Simulation summary

Si: the Si(001) surface with 1 Ge, 1 O, 1 Si and 3 H added, structure 0a4031 by PBEsol => energy referenced to the starting point -3.27 eV